DFT results

At the optB88-vdW level, the (010) surface of ScAl3N4 (Cm) (6.4 Å film) shows an ionisation energy of 5.12 eV. According to DFT (LDA), the Fe2P-type palladium silicide (10-10) surface (thickness t = 11.1 Å) has a surface formation energy of 1.88 J/m2. At the MACE-MPA-0 (machine-learned potential) level, Cd2Hg2TeSe3 (P3m1) shows a Hill-averaged shear modulus G_H of 12.99 GPa, a Young's modulus (Voigt–Reuss–Hill average) of 34.92 GPa, a single-crystal elastic constant C11 of 55.86 GPa, a single-crystal elastic constant C12 of 32.05 GPa, a single-crystal elastic constant C13 of 24.34 GPa and a single-crystal elastic constant C33 of 62.74 GPa. At the DFT-PBEsol level, a neutral vacant Ti site in tetragonal perovskite PTO (30-atom host supercell) (remark: doubtful) shows a mean outward displacement of first-shell atoms from the defect site of 0.328 Å and a largest displacement of a host atom of 1.278 Å. According to DFT (LDA), the (010) surface of PdNiGeSi (P21/m) (5.1 Å film) has a vacuum work function of 4.67 eV. At the PET-OMat-S (machine-learned potential) level, GaAl5PSb2As3 (Pm) shows a formation energy from the elements of -0.34 eV/atom. According to DFT-PBEsol, SnGe3SeSTe2 (Pm) (remark: doubtful: it includes the strain energy of another functional's geometry) has an enthalpy of mixing ΔH_mix from the Pm end members SnGe3Se2Te2 and SnGe3S2Te2 of 1.616 meV/atom. At the DFT-PBEsol level, Sb substituting for Si (site 3 of 5) in silicon carbide (P3m1) (1 in every 20 substituted) (remark: doubtful: it includes the strain energy of another functional's geometry) shows a substitution energy of 4.44 eV. According to DFT-PBE, the Ag-Ni-Cd-Sn compound Ag2Ni2Cd3Sn3 (Pm) has an electronic DOS in a window of about ±0.4 eV centered on the Fermi energy of 0.375 states/eV per atom. According to DFT-r2SCAN, Al substituting for Si (site 3 of 3) in ordered Sn0.25Ge0.375Si0.375 (P3m1) (8.33% Al substitution) has a lattice parameter a of 4.100 Å, a lattice parameter c of 13.57 Å, an average distance from the dopant site to its 4 nearest neighbors of 2.544 Å and a relative change in mean atomic volume of 0.474 %. At the rev-vdW-DF2 level, P substituting for S (site 2 of 4) in InGa3S4 (P3m1) (1 in 16) (remark: doubtful: the moment doesn't fit the electron count, so bands are partly filled on this k-mesh) shows a total spin magnetic moment of the cell of 0.556 μB and a largest local magnetic moment (spin contribution) of 0.062 μB. At the rev-vdW-DF2 level, a sheet of SnBiSbTe4 (R3m) (2-layer-thick film) (remark: doubtful) shows an electron affinity of 4.60 eV.